We ran rev-vdW-DF2 on Cu(111) with adsorbed CHCN and found that its d_min(C–Cu), adsorbate C to surface Cu is 2.02 Å, its d_min(N–Cu), adsorbate N to surface Cu is 2.08 Å, its d(C–H) in the adsorbate is 1.09 Å, its r(C–C) within the adsorbate is 1.37 Å and its d(C–N) in the adsorbate is 1.23 Å.